According to r2SCAN+rVV10, the reaction Sr-O + HCl → Sr-Cl + H-O of one molecule with one Sr-O bond in non-crystalline SrTiO3 (at one 2.48 Å bond picked as typical, with the attacked Sr bonded to 6 O, and the leaving O to 1 Ti and 3 Sr at angles of 99°, 110° and 149° to the bond, before the molecule comes) (remark: a learned potential made the glass) has an atoms-in-molecules (AIM) charge on the Sr undergoing attack of 1.61 e and a Bader charge of the leaving oxygen of -1.30 e.